Calculated properties

When Li migration by the vacancy mechanism in TiSi2 in Cmcm (on Si's site, paired with a vacancy of Si, axes a < c < b) is calculated with PBEsol on r2SCAN geometries (remark: not checked against measurements; activation energies built on it missed their lab check), the energy barrier for migration parallel to [100] is 0.62 eV, the upper estimate of the hopping barrier for two-dimensional migration within the (010) plane is 0.64 eV, the upper bound on the migration barrier for three-dimensional diffusion is 1.88 eV and the highest transition-state energy among the impurity hops, referenced to the ground-state impurity–vacancy complex is 0.23 eV.
When vacancy-mediated migration of iron in tantalum nitride in P-6m2, No. 187 (on Ta's site, paired with a vacancy of Ta) is calculated with RPBE on r2SCAN geometries (remark: not checked against measurements; activation energies built on it missed their lab check), the migration energy in the (001) plane is 2.94 eV, the upper bound on the migration barrier for three-dimensional diffusion is 4.10 eV and the highest transition-state energy among the impurity hops, referenced to the ground-state impurity–vacancy complex is 1.75 eV.
We ran RPBE on r2SCAN geometries on vacancy-mediated migration of tungsten in dinickel silicide in Pnma, No. 62 (on Ni's site, paired with a vacancy of Ni, axes b < a < c) (remark: not checked against measurements; activation energies built on it missed their lab check) and found that its energy barrier for migration parallel to [010] is 1.64 eV, its upper bound on the migration barrier for three-dimensional diffusion is 2.30 eV and its highest transition-state energy among the impurity hops, referenced to the ground-state impurity–vacancy complex is 1.62 eV.
When diffusion of nitrogen-site gallium via nitrogen vacancies in TiAlN2 in I41/amd, No. 141 (an ordered alloy) is calculated with PBEsol on r2SCAN geometries (remark: not checked against measurements; activation energies built on it missed their lab check), the barrier to long-range 3D migration is 3.38 eV and the highest transition-state energy among the impurity hops, referenced to the ground-state impurity–vacancy complex is 0.93 eV.
We ran PBEsol on diffusion of the pair of substitutional Mn and a vacancy on Al sites in bulk CsCl-type RhAl (remark: not checked against measurements) and found that its migration energy is 2.79 eV.
When diffusion of the B interstitial or interstitialcy along the Σ3 (112)[1-10] symmetric tilt grain boundary in diamond-cubic Si (charge +1) is calculated with HSE06 (remark: not checked against measurements; no finite-size charge correction), the migration activation energy E_a,m parallel to [1-10] is 1.52 eV, the migration activation energy E_a,m parallel to [11-1] is 1.73 eV and the lowest activation energy for migration along the boundary minus that in the bulk is 0.76 eV.
We ran r2SCAN on diffusion of the Ru vacancy along the coincidence interface of RuAl(110) with Ti-terminated TiN(111) (matched at 13:21 surface cells, rotated by 11.3°, TiN strained by 1.7% and -1.2%) (remark: this method missed its lab check; an idealized interface) and found that its migration activation energy E_a,m parallel to [001] is 2.48 eV, its migration activation energy E_a,m parallel to [1-10] is 2.32 eV, its lowest activation energy for migration along the boundary minus that in the bulk is 0.21 eV and its migration barrier in the easiest direction minus the bulk's, plus the segregation energy is -0.11 eV.
We ran PBEsol on In_i migration in zircon-type ZrSiO4 (path: the lowest for long-range travel along one line, charge +3) (remark: not checked against measurements) and found that its migration barrier is 0.21 eV.
We ran RPBE on diffusion of the pair of substitutional Mg and a vacancy on Al sites along the Σ5 (310)[001] symmetric tilt grain boundary in CsCl-type IrAl (remark: not checked against measurements) and found that its migration activation energy E_a,m parallel to [001] is 1.56 eV, its migration activation energy E_a,m parallel to [1-30] is 4.36 eV, its lowest activation energy for migration along the boundary minus that in the bulk is -1.00 eV and its migration barrier in the easiest direction minus the bulk's, plus the segregation energy is -1.06 eV.
When diffusion of the pair of substitutional Cu and a vacancy on Si sites along the (114)[1-10] symmetric tilt grain boundary in C11b WSi2 is calculated with r2SCAN (remark: not checked against measurements), the migration activation energy E_a,m parallel to [1-10] is 1.46 eV and the migration activation energy E_a,m parallel to [22-1] is 3.46 eV.
When vacancy-mediated migration of indium in RuTi in Pm-3m, No. 221 (on Ti's site, paired with a vacancy of Ti) is calculated with optB86b-vdW on r2SCAN geometries (remark: not checked against measurements; an upper bound; activation energies built on it missed their lab check), the barrier to long-range 3D migration is 2.52 eV and the highest transition-state energy among the impurity hops, referenced to the ground-state impurity–vacancy complex is 2.30 eV.
When vacancy-mediated migration of germanium in vanadium nitride in P-6m2, No. 187 (on N's site, paired with a vacancy of N) is calculated with optB86b-vdW on r2SCAN geometries (remark: not checked against measurements; a structure wasn't relaxed in its final electronic state; activation energies built on it missed their lab check), the migration energy in the (001) plane is 3.57 eV, the upper bound on the migration barrier for three-dimensional diffusion is 4.61 eV and the highest transition-state energy among the impurity hops, referenced to the ground-state impurity–vacancy complex is 2.30 eV.
We ran r2SCAN on diffusion of the pair of substitutional Mo and a vacancy on Si sites along the Σ11 (113)[1-10] symmetric tilt grain boundary in fluorite NiSi2 (remark: not checked against measurements) and found that its migration activation energy E_a,m parallel to [1-10] is 2.21 eV and its migration activation energy E_a,m parallel to [33-2] is 2.79 eV.
We ran RPBE on diffusion of the Mo self-interstitial along the coincidence interface of tetragonal MoSi2(110) with N-terminated TiN(111) (matched at 4:9 surface cells, rotated by 0.1°, TiN strained by 0.9% and 0.6%) (remark: the same calculation in r2SCAN missed its lab check; an idealized interface) and found that its migration activation energy E_a,m parallel to [-111] is 2.86 eV, its migration energy barrier for the in-plane direction perpendicular to [-111] is 2.86 eV, its lowest activation energy for migration along the boundary minus that in the bulk is 1.60 eV and its migration barrier in the easiest direction minus the bulk's, plus the segregation energy is -5.74 eV.
When Zr migration by the vacancy mechanism in AuAl2 in Fm-3m (on Al's site, paired with a vacancy of Al) is calculated with optB86b-vdW on r2SCAN geometries (remark: not checked against measurements; activation energies built on it missed their lab check), the barrier to long-range 3D migration is 0.88 eV and the highest transition-state energy among the impurity hops, referenced to the ground-state impurity–vacancy complex is 0.59 eV.
We ran PBEsol on r2SCAN geometries on vacancy-mediated migration of lanthanum in ditungsten carbide in P-31m, No. 162 (on W's site, paired with a vacancy of W) (remark: not checked against measurements; activation energies built on it missed their lab check) and found that its migration energy in the (001) plane is 4.50 eV, its upper bound on the migration barrier for three-dimensional diffusion is 4.81 eV and its highest transition-state energy among the impurity hops, referenced to the ground-state impurity–vacancy complex is 4.16 eV.
When interstitial vanadium diffusion in hexagonal germanium dioxide (path: the lowest for long-range travel along one line, charge +2) is calculated with r2SCAN (remark: not checked against measurements), the migration barrier is 0.36 eV.
When Rh migration by the interstitial mechanism in TiSi in Pnma (axes b < c < a) is calculated with PBEsol on r2SCAN geometries (remark: not checked against measurements), the energy barrier for migration parallel to [010] is 1.43 eV, the barrier to long-range 3D migration is 1.59 eV and the transition-state solution energy of Rh, highest saddle, vs. elemental bulk Rh is 4.09 eV.
We ran RPBE on r2SCAN geometries on Rh_i migration in molybdenum monocarbide in P-6m2, No. 187 (remark: not checked against measurements) and found that its migration energy in the (001) plane is 0.98 eV, its upper bound on the migration barrier for three-dimensional diffusion is 2.79 eV, its transition-state solution energy of Rh, highest saddle, vs. elemental bulk Rh is 9.65 eV, its energy of the true interstitial relative to the lowest-energy configuration, in which it occupies a host site is 0.39 eV and its E_m for the direct interstitial mechanism, solute never residing on a host site is 2.40 eV.
When Hf migration by the interstitial mechanism in CaF2 in Fm-3m (path: the lowest for long-range travel, charge +2) is calculated with PBEsol (remark: not checked against measurements), the migration barrier is 2.71 eV.
When Ti migration by the interstitial mechanism in TaB2 in P6/mmm is calculated with RPBE on r2SCAN geometries (remark: not checked against measurements), the migration energy in the (001) plane is 1.83 eV, the barrier to long-range 3D migration is 1.92 eV, the transition-state solution energy of Ti, highest saddle, vs. elemental bulk Ti is 10.67 eV, the energy of the true interstitial relative to the lowest-energy configuration, in which it occupies a host site is 0.44 eV and the E_m for the direct interstitial mechanism, solute never residing on a host site is 1.48 eV.
We ran PBEsol on r2SCAN geometries on vacancy-mediated migration of magnesium in zirconium nitride in Fm-3m, No. 225 (on Zr's site, paired with a vacancy of Zr) (remark: not checked against measurements; activation energies built on it missed their lab check) and found that its barrier to long-range 3D migration is 4.26 eV and its highest transition-state energy among the impurity hops, referenced to the ground-state impurity–vacancy complex is 2.32 eV.
When Ge_i migration in tungsten mononitride in Pm-3m, No. 221 is calculated with PBEsol on r2SCAN geometries (remark: not checked against measurements), the barrier to long-range 3D migration is 4.89 eV and the transition-state solution energy of Ge, highest saddle, vs. elemental bulk Ge is 7.33 eV.
When diffusion of the N self-interstitial along the Σ13 (510)[001] symmetric tilt grain boundary in rock-salt TiN is calculated with RPBE (remark: not checked against measurements; may depend on the cell's width), the migration activation energy E_a,m parallel to [1-50] is 3.84 eV, the lowest activation energy for migration along the boundary minus that in the bulk is 0.49 eV and the migration barrier in the easiest direction minus the bulk's, plus the segregation energy is -3.84 eV.
We ran PBEsol on r2SCAN geometries on Ni_i migration in tantalum in P42/mnm, No. 136 (remark: not checked against measurements; a lower path may be missing; activation energies built on it missed their lab check) and found that its energy barrier for migration parallel to [001] is 1.03 eV and its upper bound on the migration barrier for three-dimensional diffusion is 1.06 eV.